Simulation summary

compound; space group; method; remark; result; observed
Ta4Pd; I4/m; PET-OMat-S (machine-learned potential); -; "isotropic shear modulus μ (Hill approximation) 53.10 GPa; Hill Young's modulus EH 145.9 GPa; elastic stiffness coefficient c11 249.6 GPa; elastic stiffness coefficient c12 146.4 GPa; elastic stiffness coefficient c13 177.2 GPa; elastic stiffness coefficient c33 244.2 GPa"; -
Ba2OsP2; I4/mmm, #139; MACE-MPA-0 (machine-learned potential); -; "isotropic shear modulus μ (Hill approximation) 9.71 GPa; Hill Young's modulus EH 26.77 GPa; elastic stiffness coefficient c11 53.76 GPa; elastic stiffness coefficient c12 36.14 GPa; elastic stiffness coefficient c13 15.98 GPa; elastic stiffness coefficient c33 88.34 GPa"; -
Ni2CuAl; P4/mmm, #123; PET-OMat-S (machine-learned potential); -; "isotropic shear modulus μ (Hill approximation) 80.03 GPa; Hill Young's modulus EH 207.4 GPa; elastic stiffness coefficient c11 249.8 GPa; elastic stiffness coefficient c12 111.1 GPa; elastic stiffness coefficient c13 146.6 GPa; elastic stiffness coefficient c33 214.8 GPa"; -
MnFeCoNi; I-4m2, #119; MACE-MPA-0 (machine-learned potential); -; "isotropic shear modulus μ (Hill approximation) 75.65 GPa; Hill Young's modulus EH 189.6 GPa; elastic stiffness coefficient c11 175.7 GPa; elastic stiffness coefficient c12 70.46 GPa; elastic stiffness coefficient c13 123.1 GPa; elastic stiffness coefficient c33 211.2 GPa"; MnFeCoNi (Fm-3m): shear modulus = 77 GPa (polycrystal)
Sc5In4Sn; P4/mmm; PET-OMAD-S (machine-learned potential); -; "isotropic shear modulus μ (Hill approximation) 36.78 GPa; Hill Young's modulus EH 93.78 GPa; elastic stiffness coefficient c11 107.4 GPa; elastic stiffness coefficient c12 39.40 GPa; elastic stiffness coefficient c13 56.94 GPa; elastic stiffness coefficient c33 105.7 GPa"; -
D022 TiAl3; I4/mmm, #139; EAM (force field); doubtful: it relaxed to a cell whose proportions differ from the given one's by over 8%; "isotropic shear modulus μ (Hill approximation) 20.40 GPa; Hill Young's modulus EH 53.69 GPa; elastic stiffness coefficient c11 71.79 GPa; elastic stiffness coefficient c12 44.24 GPa; elastic stiffness coefficient c13 37.27 GPa; elastic stiffness coefficient c33 60.50 GPa"; shear modulus = 93 GPa (tI8, polycrystal, average of single-crystal constants), Young's modulus = 215 GPa, C11 = 217.7 GPa (tetragonal, single crystal), C12 = 57.7 GPa (tetragonal, single crystal), C13 = 45.5 GPa (tetragonal, single crystal), C33 = 217.5 GPa (tetragonal, single crystal)
MgPt2; Fd-3m; EAM (force field); -; "isotropic shear modulus μ (Hill approximation) 51.39 GPa; Hill Young's modulus EH 139.7 GPa; elastic stiffness coefficient c11 236.9 GPa; elastic stiffness coefficient c12 129.5 GPa; elastic stiffness coefficient c44 49.90 GPa; VRH Poisson's ratio 0.359"; -
LaAuZn; Pnma, #62; PET-OMAD-S (machine-learned potential); doubtful: it relaxed to a cell whose proportions differ from the given one's by over 8%; "isotropic shear modulus μ (Hill approximation) 16.18 GPa; Hill Young's modulus EH 45.17 GPa; highest Γ-point phonon frequency of the simulation cell 158.7 cm^-1; VRH Poisson's ratio 0.396; aggregate compressional wave velocity VP 3.042 km/s; polycrystalline transverse sound velocity 1.262 km/s"; -
Hg3Zn4S3Te4; R3m, #160; Stillinger-Weber (force field); -; "isotropic shear modulus μ (Hill approximation) 22.20 GPa; Hill Young's modulus EH 60.25 GPa; elastic stiffness coefficient c11 106.2 GPa; elastic stiffness coefficient c12 57.95 GPa; elastic stiffness coefficient c13 51.06 GPa; elastic stiffness coefficient c33 101.1 GPa"; -
Be3HgZn3S7; R3m; PET-OMat-S (machine-learned potential); -; "isotropic shear modulus μ (Hill approximation) 36.36 GPa; Hill Young's modulus EH 93.35 GPa; elastic stiffness coefficient c11 116.7 GPa; elastic stiffness coefficient c12 43.44 GPa; elastic stiffness coefficient c13 43.20 GPa; elastic stiffness coefficient c33 160.5 GPa"; -
CSe2; Pa-3, #205; rev-vdW-DF2; -; "isotropic shear modulus μ (Hill approximation) 18.91 GPa; Hill Young's modulus EH 50.79 GPa; structural energy difference relative to the R-3c form 745.6 meV atom⁻¹; VRH Poisson's ratio 0.343; aggregate compressional wave velocity VP 3.781 km/s; polycrystalline transverse sound velocity 1.849 km/s"; -
Zr7Mo; P4/mmm, #123; SevenNet-0 (machine-learned potential); -; "isotropic shear modulus μ (Hill approximation) 4.27 GPa; Hill Young's modulus EH 12.62 GPa; elastic stiffness coefficient c11 123.0 GPa; elastic stiffness coefficient c12 92.16 GPa; elastic stiffness coefficient c13 83.17 GPa; elastic stiffness coefficient c33 82.25 GPa"; -